Calculations on a neutral Li interstitial in Cd2HfSnO6 (R3) (30-atom cell) with SOGGA yield a calculated largest Eg near the Fermi energy of 1.787 eV and a calculated E_gap (HOMO-LUMO) of 0.000 eV.
Calculations on CsAuTe₂Se (C2/c) with DFT-HSE06 yield a calculated largest Eg near the Fermi energy of 1.364 eV and a calculated E_gap (HOMO-LUMO) of 1.364 eV.
With DD-PBE0, we obtain for Te₄O₉ (R3̄) a calculated largest Eg near the Fermi energy of 3.837 eV and a calculated E_gap (HOMO-LUMO) of 3.837 eV.
Calculations on a neutral Ge vacancy (site 1 of 2) in Al₂Ge₂O₇ (P2₁/m) (44-atom simulation cell) with MS-B86bl yield a calculated largest Eg near the Fermi energy of 1.881 eV and a calculated E_gap (HOMO-LUMO) of 1.462 eV.